Calculated properties

LiY₂SbO₆ [P2₁/c], element: Li, temperature: 1000, vacancies: 2
functional: PET-MAD, by classical dynamics
remark: an upper limit
log10 of the Li tracer diffusion coefficient (or its upper bound) at 1000 K with 2% Li vacancies, from MD with a universal interatomic potential: -7.45 cm²/s
log₁₀ of the MD-simulated 1000 K Li ionic conductivity σ (Li vacancy fraction 2%, universal MLIP, may be an upper limit): -3.28 S/cm